Calculated properties

[SevenNet-l3i5 (machine-learned potential)] MgCdZnO3 (#156) (remark: without LO-TO splitting): highest phonon wavenumber at q = 0 (without LO–TO splitting) = 499 cm^-1
[SevenNet-l3i5 (machine-learned potential)] CoAgAs2 (#164) (remark: without LO-TO splitting): highest phonon wavenumber at q = 0 (without LO–TO splitting) = 243 cm^-1
[MACE-MPA-0 (machine-learned potential)] TiNiS2 (#44) (remark: without LO-TO splitting): highest phonon wavenumber at q = 0 (without LO–TO splitting) = 303 cm^-1
[GGA-PBEsol] CdZnNF (#156) (remark: without LO-TO splitting): highest phonon wavenumber at q = 0 (without LO–TO splitting) = 489 cm^-1
[PET-OMat-S+D3(BJ) (machine-learned potential)] ordered Sc0.6Al0.4N (#71) (remark: without LO-TO splitting): highest phonon wavenumber at q = 0 (without LO–TO splitting) = 712 cm^-1
[PET-OMAD-S (machine-learned potential)] TiMoGe2Si2 (#5) (remark: without LO-TO splitting): highest phonon wavenumber at q = 0 (without LO–TO splitting) = 386 cm^-1
[MACE-MPA-0 (machine-learned potential)] YScInN3 (#44) (remark: without LO-TO splitting): highest phonon wavenumber at q = 0 (without LO–TO splitting) = 508 cm^-1
[PET-OMAD-S (machine-learned potential)] YCuAsP (P4/nmm) (remark: without LO-TO splitting): highest phonon wavenumber at q = 0 (without LO–TO splitting) = 294 cm^-1
[PET-OMAD-S+D3(BJ) (machine-learned potential)] InGaSSe (Cm) (remark: without LO-TO splitting): highest phonon wavenumber at q = 0 (without LO–TO splitting) = 335 cm^-1
[GGA-PBEsol] ordered ZnSe0.4Te0.6 (#160) (remark: without LO-TO splitting): highest phonon wavenumber at q = 0 (without LO–TO splitting) = 227 cm^-1
[MACE-MPA-0+D3(BJ) (machine-learned potential)] Bi4SSeTe4 (#12) (remark: without LO-TO splitting): highest phonon wavenumber at q = 0 (without LO–TO splitting) = 198 cm^-1
[GGA-PBEsol] SrZrO2 (#160) (remark: without LO-TO splitting): highest phonon wavenumber at q = 0 (without LO–TO splitting) = 531 cm^-1
[GGA-PBEsol] WAlN2 (#156) (remark: without LO-TO splitting): highest phonon wavenumber at q = 0 (without LO–TO splitting) = 771 cm^-1
[LDA] TiSnSe4 (#12) (remark: without LO-TO splitting): highest phonon wavenumber at q = 0 (without LO–TO splitting) = 278 cm^-1
[PET-OMat-S (machine-learned potential)] RuNiGe2 (#31) (remark: without LO-TO splitting): highest phonon wavenumber at q = 0 (without LO–TO splitting) = 290 cm^-1
[SevenNet-l3i5 (machine-learned potential)] Ga2CO (R3m) (remark: without LO-TO splitting): highest phonon wavenumber at q = 0 (without LO–TO splitting) = 648 cm^-1
[PET-OMat-S (machine-learned potential)] Ti4CrFe2Ni (R3m) (remark: without LO-TO splitting): highest phonon wavenumber at q = 0 (without LO–TO splitting) = 282 cm^-1
[GGA-PBEsol] ordered Zr0.2Ti0.8N (#12) (remark: without LO-TO splitting): highest phonon wavenumber at q = 0 (without LO–TO splitting) = 608 cm^-1
[GGA-PBEsol] In4GaAs2Sb3 (#8) (remark: without LO-TO splitting): highest phonon wavenumber at q = 0 (without LO–TO splitting) = 232 cm^-1
[EAM (force field)] CoPtNi (Imm2) (remark: without LO-TO splitting): highest phonon wavenumber at q = 0 (without LO–TO splitting) = 259 cm^-1
[PBE+D3(BJ)] WMoS2Se2 (Pm) (remark: without LO-TO splitting): highest phonon wavenumber at q = 0 (without LO–TO splitting) = 429 cm^-1
[PET-MAD-S 1.6 (machine-learned potential)] ordered Zr0.4Ti0.6N (#12) (remark: without LO-TO splitting): highest phonon wavenumber at q = 0 (without LO–TO splitting) = 588 cm^-1
[GGA-PBE] Al3PAs2 (#156) (remark: without LO-TO splitting): highest phonon wavenumber at q = 0 (without LO–TO splitting) = 419 cm^-1
[GGA-PBE] Pb6S5Se (#12) (remark: without LO-TO splitting): highest phonon wavenumber at q = 0 (without LO–TO splitting) = 198 cm^-1
[GGA-PBEsol] NbMo2 (#69) (remark: without LO-TO splitting): highest phonon wavenumber at q = 0 (without LO–TO splitting) = 239 cm^-1
[EAM (force field)] FePtNi2 (#47) (remark: without LO-TO splitting): highest phonon wavenumber at q = 0 (without LO–TO splitting) = 295 cm^-1
[PET-OMAD-S (machine-learned potential)] TiPdSi2 (#31) (remark: without LO-TO splitting): highest phonon wavenumber at q = 0 (without LO–TO splitting) = 393 cm^-1
[GGA-PBE] ordered MoAs0.5P0.5 (#31) (remark: without LO-TO splitting): highest phonon wavenumber at q = 0 (without LO–TO splitting) = 383 cm^-1
[LDA] Cd2HgSTe2 (#44) (remark: without LO-TO splitting): highest phonon wavenumber at q = 0 (without LO–TO splitting) = 245 cm^-1
[r²SCAN] GaAlTeO6 (#113) (remark: without LO-TO splitting): highest phonon wavenumber at q = 0 (without LO–TO splitting) = 816 cm^-1
[optB88-vdW] W3S4Se2 (#8) (remark: without LO-TO splitting): highest phonon wavenumber at q = 0 (without LO–TO splitting) = 413 cm^-1
[SevenNet-l3i5 (machine-learned potential)] ordered Hf0.5Zr0.5N (#187) (remark: without LO-TO splitting): highest phonon wavenumber at q = 0 (without LO–TO splitting) = 701 cm^-1